| crystal | space group | theory | remark | enthalpy of formation [eV atom⁻¹] |
|---|---|---|---|---|
| indium gold antimonide (InAuSb2) | P-4m2 | DFT-LDA | - | 0.07 |
| TaNb2TiC4 | P3m1 | WC | doubtful: it includes the strain energy of another functional's geometry | -0.21 |